{"compound": "gas-phase reaction Si(NMe2)3(Me-amd) → Si(NMe2)2(Me-amd) + NMe2", "system": "Me-amd: N,N'-dimethylacetamidinato", "method": "r²SCAN-D4//PBE0-D3(BJ)", "remark": "not checked against measurements", "ΔH_diss(298 K) of the bond [kJ/mol]": 327.1}
{"compound": "clean W(110) surface", "system": "reaction Ru(tmm)(CO)3 → Ru(tmm)(CO)2* + CO* (Ru(tmm)(CO)3 = tricarbonyl(trimethylenemethane)ruthenium) at a full inhibitor layer of (dimethylamino)trimethylsilane (bound by SiMe3(NMe2) → SiC5H14N* + ½ H2; 2.0 per nm²), surface cell area 1.48 nm²", "method": "r²SCAN+rVV10", "remark": "the inhibitors move aside, over an unknown barrier", "transition-state Ru–C distance (reacting atoms) [Å]": 1.93, "transition-state Ru–W distance (reacting atoms) [Å]": 3.61, "transition-state C–W distance (reacting atoms) [Å]": 2.77}
{"compound": "C₂H₅* → CH₃* + CH₂* on Mo(110)", "method": "harmonic transition-state theory on r²SCAN+rVV10//rev-vdW-DF2", "remark": "the same calculation in rev-vdW-DF2 missed its lab check on barriers", "log10 of the forward rate constant in s⁻¹ at 200 °C": 0.5, "log10 of the forward rate constant in s⁻¹ at 300 °C": 2.9, "log10 of the forward rate constant in s⁻¹ at 400 °C": 4.6, "log₁₀(k_−1/s⁻¹), reverse step, per site with θ = 1 for each reacting adsorbate, T = 300 °C": -3.6}
{"compound": "amorphous In-Ga oxide (In:Ga = 1:1)", "system": "O atom (bonded to 3 In and 1 Ga; 3.10 Å from the defect) at interstitial H (charge -1; as a hydroxyl; nearest metals In at 2.4 Å, In at 2.5 Å, Ga at 2.8 Å, In at 2.9 Å and In at 3.0 Å)", "method": "DFT-r2SCAN", "remark": "such values missed their lab check; a learned potential made the glass; it may ionize in a larger cell; metals trap two of the electrons, and in HSE06 such forms are almost never as stable as charge +1; includes a lasting rearrangement of the glass", "¹⁷O NMR quadrupolar coupling parameter C_Q [MHz]": 2.23, "asymmetry ηQ of the quadrupole coupling tensor": 0.62}
{"compound": "wurtzite AlN co-doped with Zn (8.33% of cation sites) and Ti (8.33% of cation sites)", "system": "(0001) film, -2% epitaxial strain, one Al₄₀Zn₄Ti₄N₄₈ SQS supercell", "method": "DFT (LDA)", "remark": "the same calculation in r2SCAN+rVV10 missed its lab check", "k_t² [%]": 5.2}
{"compound": "bare Cu(111) surface", "system": "ordered monolayer of the carboxylic acid C13H23F3O2 (R-COOH → RCOO* + ½ H2, R = 12,12,12-trifluorododecyl)", "method": "optB88-vdW on rev-vdW-DF2 geometries", "remark": "not checked against measurements; a small difference, which magnifies errors", "reaction energy per additional molecule as coverage goes from 3.04 to 3.64 nm⁻² (negative if favourable) [eV]": -2.0, "reaction energy per additional molecule as coverage goes from 3.64 to 4.55 nm⁻² (negative if favourable) [eV]": -2.6}
{"compound": "the gas-phase dissociative electron attachment e⁻ + NC4H8 → C4H7N (SMILES C1=NCCC1) + H⁻", "system": "parent molecule: the neutral radical of the pyrrolidino ligand", "method": "r²SCAN-D4//ωB97X-D3(BJ)", "remark": "not checked against measurements", "0 K thermochemical threshold energy [eV]": 0.79}
{"compound": "corundum (alumina)", "system": "Cd_Al, M_tot = 2 μ_B at q = +1, M_tot = 1 μ_B at q = 0", "method": "DFT-r2SCAN", "remark": "such energies were too low in their lab check", "vertical PL energy, conduction band electron captured by the defect at q = +1 [eV]": 5.95, "vertical photoionisation energy for hole release from charge state +1 [eV]": 1.20}